crystal & symmetry & theory & energy of adsorption of CO from the Heyd–Scuseria–Ernzerhof (HSE06) functional [eV] \\
\hline
Ga$_{3}$Mo$_{6}$N$_{4}$(0001) surface & #187 & the study of adsorption in HSE06 (starting from r2SCAN's structures) & -0.51 \\